{"formula": "ScGe–InGaAs2 (110) interface", "xc": "DFT (r2SCAN)", "interface energy [J/m²]": 0.12}
{"formula": "HfC–Si (001) interface", "xc": "DFT (r2SCAN)", "interface energy [J/m²]": 1.49}
{"formula": "PdSn4 on 3C-SiC(110)", "xc": "DFT (r2SCAN)", "interface energy [J/m²]": 1.84}
{"formula": "Mo3Si–CdZnTe2 (001) interface", "xc": "DFT (r2SCAN)", "interface energy [J/m²]": 1.77}